amorphous InGaZnO4, O atom (neighbours Zn at 2.09 Å (which has 3 O), In at 2.10 Å (6 O), In at 2.25 Å (5 O), In at 2.33 Å (6 O); 2.57 Å from the defect) at an O vacancy (charge 0; the missing O was bonded to 1 In, 1 Ga and 2 Zn; nearest metals Zn at 1.5 Å, Ga at 2.0 Å, Zn at 2.3 Å, In at 2.9 Å and Ga at 3.3 Å), spectrum broadened by 1 eV, photon energies calibrated using the experimental ZnO peak by LAK with a full core hole on r2SCAN geometries (remark: such values missed their lab check; a learned potential made the glass) → oxygen K-edge XAS onset (0.25 Mb cross-section threshold) 531.33 eV, normalized first moment of the O K-edge XAS spectrum over 528–548 eV 538.02 eV, energy of the 1st of 3 peaks in the oxygen K-edge X-ray absorption spectrum 532.9 eV, energy of the 2nd of 3 maxima in the oxygen K-edge X-ray absorption spectrum 535.4 eV, O K-edge photoabsorption peak location (no. 3 of 3) 539.7 eV
amorphous In-Ga-Zn-O (In:Ga:Zn = 3:1:1), O atom (neighbours In at 2.07 Å (which has 5 O), In at 2.18 Å (6 O), In at 2.25 Å (6 O)), defect-free, melt-quenched sample 4, broadened by 1 eV, energy scale aligned to the experimental peak of ZnO by r2SCAN with a full core hole (remark: such values missed their lab check; a learned potential made the glass) → oxygen K-edge XAS onset (0.25 Mb cross-section threshold) 530.67 eV, normalized first moment of the O K-edge XAS spectrum over 528–548 eV 537.89 eV, energy of the 1st of 2 peaks in the oxygen K-edge X-ray absorption spectrum 532.7 eV, energy of the 2nd of 2 maxima in the oxygen K-edge X-ray absorption spectrum 537.3 eV
amorphous In-Ga-Zn-O (In:Ga:Zn = 3:1:2), O atom (neighbours In at 2.11 Å (which has 6 O), In at 2.17 Å (6 O), In at 2.19 Å (5 O), Zn at 2.23 Å (5 O)), defect-free, melt-quenched sample 3, broadened by 1 eV, energy scale aligned to the experimental peak of ZnO by r2SCAN with a full core hole (remark: such values missed their lab check; a learned potential made the glass) → oxygen K-edge XAS onset (0.25 Mb cross-section threshold) 531.30 eV, normalized first moment of the O K-edge XAS spectrum over 528–548 eV 538.23 eV, energy of the 1st of 4 peaks in the oxygen K-edge X-ray absorption spectrum 533.3 eV, energy of the 2nd of 4 maxima in the oxygen K-edge X-ray absorption spectrum 535.8 eV, O K-edge photoabsorption peak location (no. 3 of 4) 537.7 eV, energy of the 4th of 4 peaks in the oxygen K-edge X-ray absorption spectrum 540.4 eV
amorphous In-Ga-Zn oxide (In:Ga:Zn = 1:3:2), O atom (of a hydroxyl; neighbours Zn at 2.08 Å (which has 5 O), In at 2.27 Å (6 O), In at 2.32 Å (6 O); H at 0.971 Å; 0.97 Å from the defect) at interstitial H (charge +1; as a hydroxyl; nearest metals Zn at 2.4 Å, In at 2.5 Å, In at 2.8 Å, Ga at 2.9 Å and Zn at 2.9 Å), 1 eV broadening, energy scale calibrated to ZnO's measured peak by r2SCAN with a full core hole (remark: such values missed their lab check; a learned potential made the glass) → oxygen K-edge XAS onset (0.25 Mb cross-section threshold) 533.38 eV, normalized first moment of the O K-edge XAS spectrum over 528–548 eV 539.06 eV, energy of the 1st of 2 peaks in the oxygen K-edge X-ray absorption spectrum 534.8 eV, energy of the 2nd of 2 maxima in the oxygen K-edge X-ray absorption spectrum 539.1 eV
non-crystalline In-Ga oxide of metal composition In:Ga = 3:1, O atom (neighbours Ga at 1.84 Å (which has 4 O), In at 2.11 Å (5 O), In at 2.21 Å (6 O); 2.57 Å from the defect) at an O vacancy (charge 0; the missing O was bonded to 2 In and 2 Ga; nearest metals Ga at 1.8 Å, In at 1.9 Å, Ga at 2.2 Å, In at 2.7 Å and Ga at 3.3 Å), spectrum broadened by 1 eV, photon energies calibrated using the experimental ZnO peak by LAK with a full core hole on r2SCAN geometries (remark: such values missed their lab check; a learned potential made the glass; it may ionize in a larger cell) → oxygen K-edge XAS onset (0.25 Mb cross-section threshold) 531.64 eV, normalized first moment of the O K-edge XAS spectrum over 528–548 eV 538.46 eV, energy of the 1st of 3 peaks in the oxygen K-edge X-ray absorption spectrum 533.1 eV, energy of the 2nd of 3 maxima in the oxygen K-edge X-ray absorption spectrum 537.7 eV, O K-edge photoabsorption peak location (no. 3 of 3) 542.4 eV
amorphous In-Ga-Zn-O (In:Ga:Zn = 5:1:6), O atom (neighbours Ga at 1.83 Å (which has 4 O), In at 2.07 Å (5 O), In at 2.19 Å (6 O)), defect-free, melt-quenched sample 2, broadened by 1 eV, energy scale aligned to the experimental peak of ZnO by r2SCAN with half a core hole (remark: such values missed their lab check; a learned potential made the glass) → oxygen K-edge XAS onset (0.25 Mb cross-section threshold) 531.86 eV, normalized first moment of the O K-edge XAS spectrum over 528–548 eV 538.59 eV, energy of the 1st of 3 peaks in the oxygen K-edge X-ray absorption spectrum 535.3 eV, energy of the 2nd of 3 maxima in the oxygen K-edge X-ray absorption spectrum 536.9 eV, O K-edge photoabsorption peak location (no. 3 of 3) 541.1 eV
non-crystalline In-Zn oxide of metal composition In:Zn = 1:1, O atom (neighbours Zn at 1.92 Å (which has 4 O), Zn at 2.02 Å (4 O), In at 2.13 Å (6 O), Zn at 2.45 Å (5 O); 2.28 Å from the defect) at an O vacancy (charge 0; the missing O was bonded to 1 In and 3 Zn; nearest metals In at 1.5 Å, Zn at 1.7 Å, Zn at 2.4 Å, Zn at 2.4 Å and In at 3.4 Å), spectrum broadened by 1 eV, photon energies calibrated using the experimental ZnO peak by r2SCAN with half a core hole (remark: such values missed their lab check; a learned potential made the glass) → oxygen K-edge XAS onset (0.25 Mb cross-section threshold) 531.15 eV, normalized first moment of the O K-edge XAS spectrum over 528–548 eV 538.33 eV, energy of the 1st of 3 peaks in the oxygen K-edge X-ray absorption spectrum 533.6 eV, energy of the 2nd of 3 maxima in the oxygen K-edge X-ray absorption spectrum 538.3 eV, O K-edge photoabsorption peak location (no. 3 of 3) 545.3 eV
amorphous In-Ga-Zn oxide (In:Ga:Zn = 5:1:3), O atom (of a hydroxyl; neighbours In at 2.21 Å (which has 6 O), In at 2.33 Å (6 O), In at 2.44 Å (5 O); H at 1.005 Å; 1.01 Å from the defect) at interstitial H (charge +1; as a hydroxyl; nearest metals In at 2.5 Å, In at 2.6 Å, In at 2.7 Å, In at 2.7 Å and In at 3.0 Å), 1 eV broadening, energy scale calibrated to ZnO's measured peak by LAK with a full core hole on r2SCAN geometries (remark: such values missed their lab check; a learned potential made the glass) → oxygen K-edge XAS onset (0.25 Mb cross-section threshold) 532.80 eV, normalized first moment of the O K-edge XAS spectrum over 528–548 eV 538.91 eV, energy of the 1st of 2 peaks in the oxygen K-edge X-ray absorption spectrum 534.3 eV, energy of the 2nd of 2 maxima in the oxygen K-edge X-ray absorption spectrum 539.1 eV
amorphous Ga2O3, O atom (of a hydroxyl; neighbours Ga at 1.89 Å (which has 4 O), Ga at 1.99 Å (5 O); H at 0.985 Å; 0.98 Å from the defect) at interstitial H (charge +1; as a hydroxyl; nearest metals Ga at 2.4 Å, Ga at 2.5 Å, Ga at 2.8 Å, Ga at 3.3 Å and Ga at 3.3 Å), spectrum broadened by 1 eV, photon energies calibrated using the experimental ZnO peak by LAK with a full core hole on r2SCAN geometries (remark: such values missed their lab check; a learned potential made the glass; includes a lasting rearrangement of the glass) → oxygen K-edge XAS onset (0.25 Mb cross-section threshold) 534.55 eV, normalized first moment of the O K-edge XAS spectrum over 528–548 eV 539.80 eV, energy of the 1st of 2 peaks in the oxygen K-edge X-ray absorption spectrum 536.7 eV, energy of the 2nd of 2 maxima in the oxygen K-edge X-ray absorption spectrum 539.1 eV
amorphous In-Ga-Zn-O (In:Ga:Zn = 2:1:2), mean spectrum of 8 random O atoms, defect-free, melt-quenched sample 1, broadened by 1 eV, energy scale aligned to the experimental peak of ZnO by r2SCAN with half a core hole (remark: such values missed their lab check; a learned potential made the glass) → oxygen K-edge XAS onset (0.25 Mb cross-section threshold) 531.74 eV, normalized first moment of the O K-edge XAS spectrum over 528–548 eV 538.80 eV, energy of the 1st of 2 peaks in the oxygen K-edge X-ray absorption spectrum 535.1 eV, energy of the 2nd of 2 maxima in the oxygen K-edge X-ray absorption spectrum 537.8 eV
amorphous In-Ga-Zn oxide (In:Ga:Zn = 1:2:1), O atom (neighbours Ga at 1.82 Å (which has 4 O), Ga at 1.96 Å (6 O), Zn at 1.97 Å (5 O)), defect-free, quenched sample 3, 1 eV broadening, energy scale calibrated to ZnO's measured peak by r2SCAN with a full core hole (remark: such values missed their lab check; a learned potential made the glass) → oxygen K-edge XAS onset (0.25 Mb cross-section threshold) 532.41 eV, normalized first moment of the O K-edge XAS spectrum over 528–548 eV 538.61 eV, energy of the 1st of 3 peaks in the oxygen K-edge X-ray absorption spectrum 535.2 eV, energy of the 2nd of 3 maxima in the oxygen K-edge X-ray absorption spectrum 538.1 eV, O K-edge photoabsorption peak location (no. 3 of 3) 543.0 eV
amorphous In-Ga oxide (In:Ga = 1:1), O atom (neighbours Ga at 1.85 Å (which has 5 O), In at 2.01 Å (5 O), In at 2.25 Å (6 O)), defect-free, quenched sample 1, 1 eV broadening, energy scale calibrated to ZnO's measured peak by r2SCAN with a full core hole (remark: such values missed their lab check; a learned potential made the glass) → oxygen K-edge XAS onset (0.25 Mb cross-section threshold) 531.44 eV, normalized first moment of the O K-edge XAS spectrum over 528–548 eV 538.50 eV, energy of the 1st of 5 peaks in the oxygen K-edge X-ray absorption spectrum 534.1 eV, energy of the 2nd of 5 maxima in the oxygen K-edge X-ray absorption spectrum 536.3 eV, O K-edge photoabsorption peak location (no. 3 of 5) 538.9 eV, energy of the 4th of 5 peaks in the oxygen K-edge X-ray absorption spectrum 541.1 eV
amorphous In-Ga-Zn-O (In:Ga:Zn = 10:1:1), random O atom, pristine by r2SCAN with half a core hole (remark: such values missed their lab check; a learned potential made the glass) → site-averaged O K-edge XANES onset energy (32 sites, 0.25 Mb cross-section criterion, 1 eV broadening, energy scale aligned with the measured ZnO peak) 531.32 eV, oxygen K-edge X-ray absorption threshold, lowest of 32 sites, taken where the cross section reaches 0.25 Mb with 1 eV broadening and calibration against the measured peak of ZnO 530.70 eV, photon energy at which the O K-edge absorption cross-section rises to 0.25 Mb (highest of 32 sites, 1 eV broadening, calibrated on the experimental ZnO peak) 532.14 eV, 1σ(E_onset) for O K-edge absorption over 32 sites 0.40 eV, mean O K-edge leading-edge position at 0.25 Mb for the 3 sites with 2 In and 1 Ga in the first coordination shell (1 eV broadening, calibrated to the experimental ZnO peak position) 531.51 eV, average K-edge X-ray absorption threshold of the 9 oxygen sites bound to 3 In, taken where the cross section reaches 0.25 Mb with 1 eV broadening and calibration against the measured peak of ZnO 530.98 eV
amorphous In-Ga-Zn-O (In:Ga:Zn = 1:1:4), mean spectrum of 8 random O atoms, defect-free, melt-quenched sample 1, broadened by 1 eV, energy scale aligned to the experimental peak of ZnO by LAK with a full core hole on r2SCAN geometries (remark: such values missed their lab check; a learned potential made the glass) → oxygen K-edge XAS onset (0.25 Mb cross-section threshold) 531.81 eV, normalized first moment of the O K-edge XAS spectrum over 528–548 eV 538.57 eV, O K-edge absorption peak energy (single peak) 535.5 eV
amorphous In-Ga-Zn-O (In:Ga:Zn = 1:1:2), O atom (neighbours Ga at 1.82 Å (which has 4 O), Zn at 1.89 Å (3 O), In at 2.11 Å (6 O)), defect-free, melt-quenched sample 4, broadened by 1 eV, energy scale aligned to the experimental peak of ZnO by r2SCAN with a full core hole (remark: such values missed their lab check; a learned potential made the glass) → oxygen K-edge XAS onset (0.25 Mb cross-section threshold) 531.95 eV, normalized first moment of the O K-edge XAS spectrum over 528–548 eV 538.72 eV, energy of the 1st of 3 peaks in the oxygen K-edge X-ray absorption spectrum 533.7 eV, energy of the 2nd of 3 maxima in the oxygen K-edge X-ray absorption spectrum 537.0 eV, O K-edge photoabsorption peak location (no. 3 of 3) 539.3 eV
amorphous In-Ga-Zn-O (In:Ga:Zn = 4:2:3), O atom (neighbours Ga at 1.86 Å (which has 4 O), Ga at 1.90 Å (4 O), In at 2.18 Å (5 O); 2.46 Å from the defect) at an O vacancy (charge 0; the missing O was bonded to 3 In; nearest metals In at 1.6 Å, In at 2.0 Å, In at 2.2 Å, Ga at 3.0 Å and Zn at 3.2 Å), spectrum broadened by 1 eV, photon energies calibrated using the experimental ZnO peak by LAK with a full core hole on r2SCAN geometries (remark: such values missed their lab check; a learned potential made the glass) → oxygen K-edge XAS onset (0.25 Mb cross-section threshold) 532.40 eV, normalized first moment of the O K-edge XAS spectrum over 528–548 eV 538.67 eV, energy of the 1st of 3 peaks in the oxygen K-edge X-ray absorption spectrum 536.2 eV, energy of the 2nd of 3 maxima in the oxygen K-edge X-ray absorption spectrum 537.9 eV, O K-edge photoabsorption peak location (no. 3 of 3) 547.0 eV
amorphous In-Ga-Zn-O (In:Ga:Zn = 1:3:6), O atom (neighbours Zn at 1.98 Å (which has 4 O), Zn at 2.01 Å (3 O), Zn at 2.03 Å (4 O), In at 2.09 Å (4 O)), defect-free, melt-quenched sample 1, broadened by 1 eV, energy scale aligned to the experimental peak of ZnO by r2SCAN with half a core hole (remark: such values missed their lab check; a learned potential made the glass) → oxygen K-edge XAS onset (0.25 Mb cross-section threshold) 531.95 eV, normalized first moment of the O K-edge XAS spectrum over 528–548 eV 538.39 eV, energy of the 1st of 2 peaks in the oxygen K-edge X-ray absorption spectrum 537.2 eV, energy of the 2nd of 2 maxima in the oxygen K-edge X-ray absorption spectrum 542.1 eV